First-principles data

With r2SCAN, we obtain for monoclinic LuP5O14 [C2/c] a nearest neighbours (P–O) of 1.46 Å and a nearest neighbours (Lu–O) of 2.23 Å. Calculations on trigonal Nb4Ga2CN [P-3m1] with r2SCAN yield an interband ε2 (3 eV) of 19 and an interband ε2 (5 eV) of 12. With r2SCAN, we obtain for Fe2Sc3B2N3 [I4/mmm] an interband ε2 (3 eV) of 12 and an interband ε2 (5 eV) of 6.5. With r2SCAN, we obtain for hexagonal Mg2IrIn [P63/mmc] a volume of 19 Å³ per atom.